r²SCAN+rVV10 on r²SCAN geometries gives one impact of a neutral 15 eV He atom on W(100) without adsorbates (incident along the normal, on a line that passes 1.18 Å from W at the top and 1.37 Å from W 1.5 Å below the top, slab at 0 K, at the moment of the greatest force on the projectile) (remark: not checked against measurements; one trajectory, not a mean) a potential energy change ΔE_pot from the resting slab and far-off projectile of 10.93 eV.